Simulation summary

compound	symmetry	case	functional	electron band mass [m₀]
Pb2HfZrO6	R3m	+2.4% biaxial strain in the (11-20) plane	GGA-PBE	0.39